First-principles data

crystal	symmetry	functional	formation enthalpy [eV per atom]
CrTi2Si6	C222	DFT (r2SCAN)	-0.39
ScHgRbF6	P312	DFT (r2SCAN)	-3.08